Calculated properties

r²SCAN predicts that AuCaGe [P63/mmc, no. 194] has a formation energy from the elements of -0.7 eV atom⁻¹.
GGA-PBEsol gives Ta2Ru2RhCo3 [C2/m] a formation energy from the elements of -0.2 eV atom⁻¹.
vdW-DF-cx gives sodium auride (NaAu) [Cmcm, no. 63] a formation energy from the elements of -0.2 eV atom⁻¹.
HSE predicts that Sc3ZnC [P63/m] (remark: doubtful: it includes the strain energy of another functional's geometry) has a formation energy from the elements of -0.4 eV atom⁻¹.
optB86b-vdW gives CaNPt [P42/mmc, no. 131] a formation energy from the elements of -0.8 eV atom⁻¹.
optB88-vdW gives Pb3S4Sn [P4/mmm, no. 123] (remark: doubtful: it includes the strain energy of another functional's geometry) a formation energy from the elements of -0.7 eV atom⁻¹.
r²SCAN-L gives C4NbTi3 [R-3m, no. 166] a formation energy from the elements of -0.9 eV atom⁻¹.
GGA-PBEsol gives CaGa2O7Sb2 [R32, no. 155] a formation energy from the elements of -1.9 eV atom⁻¹.
GGA-PBEsol gives C2Er2LaN [P-3m1, no. 164] a formation energy from the elements of -0.3 eV atom⁻¹.
rSCAN predicts that CaSe4SnSr2 [P2/m, no. 10] (remark: doubtful: it includes the strain energy of another functional's geometry) has a formation energy from the elements of -1.8 eV atom⁻¹.
optPBE-vdW predicts that CSiSn2 [P3m1, no. 156] has a formation energy from the elements of 0.5 eV atom⁻¹.
GGA-PBEsol predicts that K2Nb5O16Ta [P1, no. 1] (remark: doubtful: the cell isn't fully relaxed) has a formation energy from the elements of -2.7 eV atom⁻¹.
PET-OMAD-S (machine-learned potential) predicts that RhB2 [Pmmn] has a formation energy from the elements of -0.2 eV atom⁻¹.
SevenNet-l3i5 (machine-learned potential) gives AgRh2Zn3 [P4/mmm, no. 123] a formation energy from the elements of -0.3 eV atom⁻¹.
rSCAN predicts that CsI2In [C2/c, no. 15] (remark: doubtful: it includes the strain energy of another functional's geometry) has a formation energy from the elements of -1.2 eV atom⁻¹.
HSE predicts that Ca2MnO6Zr [Fm-3m, no. 225] (remark: not the ground state) has a formation energy from the elements of -2.8 eV atom⁻¹.
SevenNet-l3i5 (machine-learned potential) predicts that CuCdGaS3 [Cm] has a formation energy from the elements of -0.6 eV atom⁻¹.
PET-OMat-S (machine-learned potential) predicts that Cd2Ni3Si [R-3m, no. 166] has a formation energy from the elements of -0.2 eV atom⁻¹.
HSE gives ClH2LuS2 [P21/m, no. 11] a formation energy from the elements of -1.2 eV atom⁻¹.
r²SCAN+rVV10 gives MgPdScSn [F-43m, no. 216] a formation energy from the elements of -0.6 eV atom⁻¹.
GGA-PBEsol gives TiCoSi [P-62m] a formation energy from the elements of -0.9 eV atom⁻¹.
GGA-PBEsol gives CrMoTa4Ti4 [P-1, no. 2] a formation energy from the elements of 0.0 eV atom⁻¹.
AM05 predicts that Ag2AlSe6Sr2Y [Cm, no. 8] (remark: doubtful: it includes the strain energy of another functional's geometry) has a formation energy from the elements of -1.3 eV atom⁻¹.
GGA-PBEsol gives Pd2P [Fm-3m] a formation energy from the elements of -0.5 eV atom⁻¹.
r²SCAN+D4+SOC predicts that BaSrCu2P2 [P-3m1] has a formation energy from the elements of -0.9 eV atom⁻¹.
r²SCAN-L predicts that AlAsB2P2 [I-4m2, no. 119] has a formation energy from the elements of -0.2 eV atom⁻¹.
GGA-PBEsol gives ScTiRe4 [F-43m] a formation energy from the elements of -0.2 eV atom⁻¹.
GGA-PBEsol predicts that lithium aluminum selenide (LiAlSe2) [I4/mcm, no. 140] has a formation energy from the elements of -1.0 eV atom⁻¹.
GGA-PBEsol gives Zr4AgCu [P4/mmm] a formation energy from the elements of -0.1 eV atom⁻¹.
r²SCAN-L gives AlGa3N2P2 [P3m1, no. 156] a formation energy from the elements of -0.4 eV atom⁻¹.
PET-OMat-S+D3(BJ) (machine-learned potential) predicts that Al2C2Ca [P-3m1, no. 164] has a formation energy from the elements of -0.3 eV atom⁻¹.
HSE predicts that N3NbTiW [P-6, no. 174] (remark: doubtful: it includes the strain energy of another functional's geometry) has a formation energy from the elements of -1.2 eV atom⁻¹.